Simulation summary

We ran GGA-PBE on ordered Mg$_{0.5}$Zn$_{0.5}$O in P3m1, trigonal and found that its theoretical maximum gap around the Fermi energy is 1.456 eV and its theoretical E$_{gap}$ (HOMO-LUMO) is 1.456 eV. Experiment gives Mg0.5Zn0.5O (alloy) a band gap of 4.5 eV (film).